When BaGa2GeSe6 (BGGSe) (P1) is calculated with r2SCAN meta-GGA, the E_form is -0.98 eV per atom.